Simulation summary

With r2SCAN meta-GGA, we obtain for Ga$_{8}$Rh$_{5}$IrLa$_{4}$Mg$_{2}$ (#42) an energy of mixing from MgLa2Ir3Ga4 and MgLa2Rh3Ga4 in the P-4m2 structure of 0.230 meV/atom.